formula  system  functional  remark  result
gaseous RhO(OH)2⁻  singlet, anion of: dihydroxooxorhodium  ωB97X-D3(BJ)  a ground state's spin is unsure  zero-point energy 0.792 eV; lowest harmonic wavenumber 118 cm-1; highest harmonic wavenumber 3840 cm-1
elementary step MoF5* + * → MoF4* + F* on tetragonal MoSi2(112) with Si termination  -  optB88-vdW//rev-vdW-DF2  this method puts whole depositions too far uphill  reaction energy (each species adsorbed separately) -0.94 eV